Calculated properties

r²SCAN with HSE06 band edges run on α-cristobalite GeO2, Sb_Ge, at the chemical potential limit most favorable to the defect finished: formation energy with the Fermi level at midgap = 1.15 eV
r²SCAN run on orthorhombic Y6AuZn5 (Cmmm) finished: electric field gradient V_zz at Au = 3.22 ×10²¹ V/m², Au-site field-gradient asymmetry parameter = 0.37, Au quadrupolar coupling magnitude = 42.6 MHz, Au NQR frequency ν_NQR (highest line) = 21.8 MHz
r²SCAN+rVV10 run on Ba4RhCu (P2/m) finished: bare plasma frequency ω_pl = 1.98 eV, r.m.s. Fermi speed = 3.46 ×10⁵ m/s, product of resistivity and mean free path = 46.2 ×10⁻¹⁶ Ω m², plasma frequency along the direction where it is lowest = 1.71 eV, max. plasma freq. = 2.12 eV, ρλ along the most favorable axis = 40.5 ×10⁻¹⁶ Ω m²
r²SCAN run on orthorhombic AuSb2P (Pmm2), Au-197 Mossbauer data finished: quadrupole splitting (QS) at the Au site = 1.02 mm/s, electric field gradient V_zz at Au = 9.57 ×10²¹ V/m², Au-site field-gradient asymmetry parameter = 0.05
HSE run on amorphous TiO2, interstitial C, mean over sites (remark: this method failed its lab check; a learned potential made the glass) finished: (3+/2+) level relative to the valence band maximum = 2.97 eV, (3+/2+) level's depth below the conduction band minimum = 1.27 eV, (4+/2+) level relative to the valence band maximum = 3.15 eV, (4+/2+) level's depth below the conduction band minimum = 1.09 eV, (2+/0) level relative to the valence band maximum = 3.57 eV, (2+/0) level's depth below the conduction band minimum = 0.67 eV
r²SCAN+U run on rhombohedral La2MgMnO6 (R-3), 600 K finished: frequency below which phonons contribute 50% of κ_L = 107 cm-1, frequency below which phonons contribute 90% of κ_L = 440 cm-1
r²SCAN run on tetragonal Mg2Rh5AuB2 (P4/mbm) finished: Au quadrupolar coupling magnitude = 77.6 MHz, Au NQR frequency ν_NQR (highest line) = 38.8 MHz, B-site field-gradient asymmetry parameter = 0.34
r²SCAN run on Zr2Ir3Ge (R-3m) finished: Ir quadrupolar coupling magnitude = 298 MHz, Ir NQR frequency ν_NQR (highest line) = 160 MHz
r²SCAN+rVV10 run on monoclinic Pb2UCl8 (C2/m) finished: effective density of states for holes at T = 300 K = 9.7e+20 cm⁻³, spacing between the uppermost valence band and the next one of like spin = 0.00 eV, energy distance to the opposite-spin VBM = 1.58 eV
r²SCAN run on tetragonal Fe3Pt (I4/mmm) finished: electric field gradient V_zz at Pt = 2.42 ×10²¹ V/m², Pt-site field-gradient asymmetry parameter = 0.00
HSE06 + spin-orbit coupling run on monoclinic AgV3O8 (P21/m) finished: intrinsic thermopower along the most conductive direction at 900 K = -1173 μV K⁻¹, intrinsic Seebeck coefficient along the second most conductive axis at 900 K = 1237 μV K⁻¹, 900 K undoped thermopower along the axis of third-highest σ = 597 μV K⁻¹
r²SCAN with HSE06 band edges run on pseudowollastonite-type BaGeO3 (C2/c), Sb on Ge's site, site 8f at 0.12 0.46 0.25 finished: (+/0) level relative to the valence band maximum = 3.05 eV, (+/0) level's depth below the conduction band minimum = 2.36 eV, (0/−) level relative to the valence band maximum = 3.41 eV, (0/−) level's depth below the conduction band minimum = 2.01 eV
r²SCAN run on tetragonal Sr2NiBiN (P4/mmm) finished: VLT (10 nm film) = 46 %
r²SCAN+rVV10 run on monoclinic KTl2IrBr8 (P2/m), Ir-193 Mossbauer data finished: quadrupole splitting (QS) at the Ir site = 1.29 mm/s, electric field gradient V_zz at Ir = 8.37 ×10²¹ V/m², Ir-site field-gradient asymmetry parameter = 0.10
r²SCAN + spin-orbit coupling run on monoclinic Ni3Rh4Ir2 (C2/m) finished: μ_orb of Ir (spins ∥ [−0.29 0 1]) = 0.016 Bohr magnetons, orbital moment μ_L of Ir for b-axis magnetisation = 0.012 Bohr magnetons
r²SCAN run on monoclinic Ag2HgSiSe2S2 (C2) finished: rms vibrational amplitude of Si in the a direction at 298 K = 0.112 Å, u_rms(Si) along b at 298 K = 0.106 Å, root-mean-square displacement of silicon along the c axis at 298 K = 0.107 Å, rms vibrational amplitude of Se in the a direction at 298 K = 0.143 Å, u_rms(Se) along b at 298 K = 0.162 Å, root-mean-square displacement of selenium along the c axis at 298 K = 0.160 Å
r²SCAN + spin-orbit coupling run on tetragonal Co2B (I4/mcm) finished: cobalt orbital moment m_orb for S ∥ c = 0.041 Bohr magnetons, boron orbital moment m_orb for S ∥ c = -0.002 Bohr magnetons, μ_orb of B (spins ∥ a) = -0.001 Bohr magnetons
r²SCAN+rVV10 with HSE06 band edges run on CsPbBr3(100) [Pm-3m]/AlGaAs2(100) [P-4m2] [zincblende (110)] heterostructure (remark: this method missed its lab check) finished: conduction band step from AlGaAs2 to CsPbBr3 = -1.37 eV
r²SCAN with HSE06 band edges run on hexagonal BaAl(BO3)F2 (P-62c), Al-site vanadium finished: full width at half maximum of the emission band at 300 K for electron capture at charge +1 = 0.85 eV
r²SCAN run on orthorhombic HfZrAuN (Cmcm) finished: electric field gradient V_zz at Hf = -3.09 ×10²¹ V/m², Hf-site field-gradient asymmetry parameter = 0.66, Hf quadrupolar coupling magnitude = 252 MHz, Hf NQR frequency ν_NQR (highest line) = 51.4 MHz
HSE06 + spin-orbit coupling run on orthorhombic TlCuHfSe3 (Cmcm) finished: intrinsic Seebeck coefficient at 900 K = 1 μV K⁻¹
r²SCAN+rVV10 with HSE06 band edges run on Pn-3m Cu2O(110) on Pnma SnS(100) (remark: this method missed its lab check) finished: valence band step from SnS to Cu2O = -0.11 eV
r²SCAN+rVV10 with HSE06 band edges run on 1L BiOBr/Pd(111) interface (remark: this method failed a lab check: a barrier's change between two contacts, against spectra) finished: n-type Schottky barrier = -0.291 eV
r²SCAN shifted to the HSE06 gap run on rhombohedral Rb3In3RhO8 (R-3m) finished: refractive index for 589 nm light polarised normal to the c axis = 2.12, refractive index n_c at 589 nm = 1.85
r²SCAN run on rhombohedral Y6IO12 (R-3) finished: calculated E_g = 0.59 eV
r²SCAN run on Cs2AgHgF6 (I4/mmm) finished: electric field gradient V_zz at Hg = -28.4 ×10²¹ V/m², Hg-site field-gradient asymmetry parameter = 0.01, Hg quadrupolar coupling magnitude = 266 MHz, Hg NQR frequency ν_NQR (highest line) = 133 MHz
r²SCAN run on Ba4AgSn (C2/c) finished: spin polarization of the current = 3 %
r²SCAN run on monoclinic Sr3NiAg (C2/m) finished: electric field gradient V_zz at Ni = -2.48 ×10²¹ V/m², Ni-site field-gradient asymmetry parameter = 0.15, Ni quadrupolar coupling magnitude = 9.70 MHz, Ni NQR frequency ν_NQR (highest line) = 4.87 MHz
r²SCAN + spin-orbit coupling run on Nb2Mn3Sn (P63/mmc) finished: manganese orbital moment m_orb for S ∥ c = 0.004 Bohr magnetons, μ_orb of Nb (spins ∥ [1 0.94 0]) = -0.007 Bohr magnetons, μ_orb of Mn (spins ∥ [1 0.94 0]) = 0.008 Bohr magnetons
r²SCAN + spin-orbit coupling run on 19H-SiC (P3m1), holes finished: thermopower S with 1e+18 carriers/cm³ at 900 K = 749 μV K⁻¹, thermopower S with 1e+19 carriers/cm³ at 900 K = 551 μV K⁻¹, thermopower S with 1e+20 carriers/cm³ at 900 K = 353 μV K⁻¹
r²SCAN + spin-orbit coupling run on tetragonal ZrCrAl6 (P4/mmm) finished: MAE per unit volume = -0.025 MJ/m³, magneto-crystalline anisotropy energy E_MCA = -0.020 meV per magnetic atom
r²SCAN with HSE06 band edges run on Ca2TiSnSi2O10 (P-1), Pr on Ca's site, in the growth that favours it most (remark: further charges may be stable) finished: formation energy at the VBM for charge state 0 = 0.68 eV